DFT results

| Compound | System | Method | Remark | ΔE_a,app (covered − clean), with gas-phase reference states [eV] |
|---|---|---|---|---|
| reaction RhCp(CO)2* → Rh(CO)2* + (Cp)* on Rh(211) precovered with 1.7 (Cp) per nm² | 1.78 nm² cell | optB88-vdW//rev-vdW-DF2 | the same calculation in rev-vdW-DF2 missed its lab check on clean surfaces' barriers; the layer rearranges into a higher form than its reference, and a lower one may exist; the search may have missed a lower arrangement of the layer; the clean surface's value is doubtful | 0.84 |
| reaction AlH3(N(CH3)3)* → AlH3* + N(CH3)3* on Al-terminated Al3Ta(110) precovered with 5.7 I per nm² | 1.4 nm² cell | r2SCAN+rVV10//rev-vdW-DF2 | the same calculation in rev-vdW-DF2 missed its lab check on clean surfaces' barriers; the surface itself rearranges; the layer rearranges into a higher form than its reference, and a lower one may exist; only an estimate, as no saddle converged; it binds differently on the clean surface | 0.66 |
| the reaction CH3OH* → CH3O* + H* on Ru(10-15) precovered with 1.8 acac per nm² | 1.69 nm² cell, acac: acetylacetonate | rev-vdW-DF2 | this method missed its lab check on clean surfaces' barriers; the barrier may be too high, as the path starts above the reactants' lowest state; the clean surface's cell may differ in width | 0.37 |
| the reaction Ir(C2H4)2(acac)* → Ir(C2H4)(acac)* + C2H4* on Ir(211) precovered with 7.7 O per nm² | 1.82 nm² cell, acac: acetylacetonate | r2SCAN+rVV10//rev-vdW-DF2 | the same calculation in rev-vdW-DF2 missed its lab check on clean surfaces' barriers; DFT didn't follow the whole path; the clean surface's value is doubtful; it binds differently on the clean surface | 1.74 |
| elementary step SiH₄* → SiH₃* + H* on N(CH₃)₂-covered Mo(110) with 2.7 preadsorbed N(CH₃)₂ per nm² | 1.12 nm² cell | optB88-vdW//rev-vdW-DF2 | the same calculation in rev-vdW-DF2 missed its lab check on clean surfaces' barriers; the clean surface's value is doubtful | -0.08 |
| decomposition of surface-bound MoBr₄ to surface-bound MoBr₃ and Br on Si-terminated Mo₃Si(110) bearing an Br precoverage of 7.4 per nm² | 1.35 nm² cell | RPBE//rev-vdW-DF2 | it binds differently on the clean surface | 6.37 |
| the reaction Ni(CH2CHCH2)(Cp)* → Ni(Cp)* + CH2CHCH2* on Ni/Si-terminated NiSi(111) precovered with 1.7 CH2CHCH2 per nm² | 1.16 nm² cell | RPBE//rev-vdW-DF2 | only an estimate, as no saddle converged; it binds differently on the clean surface | 0.25 |
| reaction Si3H8* → SiH3SiH2* + SiH3* on Si-terminated CoSi2(111) precovered with 3.4 (EtCp) per nm² | 1.49 nm² cell | rev-vdW-DF2 | this method missed its lab check on clean surfaces' barriers; the layer has a lower arrangement that the search missed; only an estimate, as no saddle converged; the clean surface's cell may differ in width; it binds differently on the clean surface | 2.41 |